crystal, symmetry, case, functional, remark, result
an extra Al atom in amorphous Hf2Si2O5N2, -, "charge +1, mean over cells' lowest sites", r2SCAN, a learned potential made the glass; charge or spin leaves the guest in some cells, atoms-in-molecules (AIM) charge on Al 2.56 e; spin moment of the whole cell (N↑ − N↓) 0.0 μB
tetragonal NbAl3, "I4/mmm, no. 139", "TiAl3 prototype, Pearson symbol tI8", r2SCAN, -, Q_B of Al (8 Al + 4 Nb neighbours) 0.14 e; Bader charge of Nb on the site beside 12 Al -0.62 e
corundum (Al2O3), -, "Y(Al)–N(O), charge state +1", r2SCAN, -, Bader atomic charge at a single Al site (distance to defect centre: 4.7 Å) 2.50 e; Bader atomic charge at a single O site (distance to defect centre: 5.0 Å) -1.67 e
α-cristobalite SiO2(101) with 2.4 OSiMe3 and 2.4 OH per nm², -, "Al atom (bonded to C and 2 Cl, and to O of the surface) of intact adsorbed AlMeCl2, coverage 0.61 per nm²", r2SCAN on r2SCAN+rVV10 geometries, one of several forms of this termination, "net Bader charge of the aluminum atom in the ground state 2.36 e; final-state Bader charge of Al, including the core-hole charge 2.52 e; increase in the adsorbate's Bader electron population with the core hole (an overestimate of the charge transfer) 0.16"
RuAl, Pm-3m, "cleavage through a sheet of Al on Ru sites in the (110) plane, 1.99 Al per nm² or 1 per 4 primitive cells of the plane, neutral cell, cut between atomic planes 2.11 Å apart, with Ru and Al outermost on both sides, with Al on the relaxed surface after cleaving", r2SCAN, r2SCAN probably overstates the clean faces' magnetism, "partial charge on aluminum from Bader analysis 0.73 e; d_min(Al-Ru) 2.749 Å; height of aluminum relative to the outermost substrate atom 0.07 Å; Al site moment, m(Al) 0.00 μB"
4H-SiC, P63mc, "Al on Si's site next to interstitial C, 4H polytype, charge -1, on the Si site with 4 C at 1.88 to 1.89 Å and the C site with 4 Si at 1.88 to 1.90 Å, atom: Al with 5 C at 1.95 to 2.12 Å, part of the defect", r2SCAN, -, net Bader charge on Al in the ground state 2.31 e
clean (111) surface of aluminum, -, "surface Al atom (bonded to 9 Al, and to Co of the adsorbate; 0.1 Å above the adsorbate-free surface's top heavy atom) beside the adsorbed product of the step Co(C5H5)(CO)* → Co(C5H5)* + CO* (earlier: CoCp(CO)2 dissociates at its bond to CO), at a coverage of 0.91/nm²", r2SCAN on r2SCAN+rVV10 geometries, the product may have lower forms, "net Bader charge of the aluminum atom in the ground state 0.66 e; final-state Bader charge of Al, including the core-hole charge -0.86 e"
"amorphous Si2N2O surface bearing 1.7 NH2, 3.4 OH and 3.4 NH nm⁻²", -, "Al atom (bonded to 3 Cl, and to O of the surface) of intact adsorbed AlCl3, at a coverage of 0.85/nm²", r2SCAN on r2SCAN+rVV10 geometries, "one small patch, and a learned potential made the glass; the surface is metastable, as it has a lower form; a bond of the surface opens", "net Bader charge of the aluminum atom in the ground state 2.42 e; final-state Bader charge of Al, including the core-hole charge 2.67 e; increase in the adsorbate's Bader electron population with the core hole (an overestimate of the charge transfer) 0.16"
1 ML H(fcc)/Ru(0001), -, "Al atom (in a molecule with no bond to the surface; bonded to 3 C) of intact adsorbed AlEt3, at a coverage of 0.99/nm²", r2SCAN on r2SCAN+rVV10 geometries, "a charge-transfer final state, so the main line may lie higher", "final-state Bader charge of Al, including the core-hole charge 2.04 e; increase in the adsorbate's Bader electron population with the core hole (an overestimate of the charge transfer) 0.49"
"Si0.5Ge0.5(100) with all dimers as OH–Si–Ge–H, alternating in orientation along the row", -, "Al atom (in C2H6Al; bonded to 2 C, and to O of the surface) of the adsorbed product of the step O-H* + AlMe3 → O-AlMe2* + CH4, at a coverage of 0.82/nm²", r2SCAN on r2SCAN+rVV10 geometries, one random arrangement of the alloy; the product may have lower forms, "net Bader charge of the aluminum atom in the ground state 2.30 e; final-state Bader charge of Al, including the core-hole charge 2.39 e; increase in the adsorbate's Bader electron population with the core hole (an overestimate of the charge transfer) 0.33"
HfZrO4, "Pc, no. 7", "La(Hf)–Al(Zr), polar orthorhombic phase, Hf and Zr in alternate (001) planes, charge -2, atom: Al with 5 O at 1.81 to 2.01 Å, part of the defect", r2SCAN, -, net Bader charge on Al in the ground state 2.50 e
"TiN(111), with a full layer of NH in the places of the next N", -, "Al atom (bonded to 3 C, and to N of the surface) of intact adsorbed AlEt3, coverage 1.08 per nm²", r2SCAN on r2SCAN+rVV10 geometries, an idealized termination; the hole is probably overscreened in this small cell, "final-state Bader charge of Al, including the core-hole charge 2.31 e; increase in the adsorbate's Bader electron population with the core hole (an overestimate of the charge transfer) 0.38"
clean (0001) surface of cobalt, -, "Al atom (in C2H6Al; bonded to 2 C, and to 3 Co of the surface) of the adsorbed product of the step AlMe3 → AlMe2* + Me*, at a coverage of 1.19/nm²", r2SCAN on r2SCAN+rVV10 geometries, the product may have lower forms, "net Bader charge of the aluminum atom in the ground state 1.99 e; final-state Bader charge of Al, including the core-hole charge 1.23 e; increase in the adsorbate's Bader electron population with the core hole (an overestimate of the charge transfer) 1.47"
clean (110) surface of tantalum, -, "Al atom (in C2H5Al; bonded to 2 C, and to 2 Ta of the surface) of reacted AlMe3 (split into C2H5Al (on Ta), H (on Ta) and CH3 (on Ta)), at a coverage of 0.81/nm²", r2SCAN on r2SCAN+rVV10 geometries, other products may be lower, "net Bader charge of the aluminum atom in the ground state 1.23 e; final-state Bader charge of Al, including the core-hole charge 0.50 e; increase in the adsorbate's Bader electron population with the core hole (an overestimate of the charge transfer) 1.42"
hydroxylated (0001) surface of hexagonal La2O3 with 10.0 OH groups per nm², -, "Al atom (in AlClHO; bonded to O and Cl, and to 2 O of the surface) of the adsorbed product of the step O-AlCl2* + H2O → O-AlCl(OH)* + HCl (earlier: AlCl3 monomer binds at O-H and loses Cl as HCl), at a coverage of 0.83/nm²", r2SCAN on r2SCAN+rVV10 geometries, "one of several forms of this termination; the surface is metastable, as it has a lower form; the product may have lower forms; a little less sure, as it converged slowly", "final-state Bader charge of Al, including the core-hole charge 2.84 e; increase in the adsorbate's Bader electron population with the core hole (an overestimate of the charge transfer) 0.32"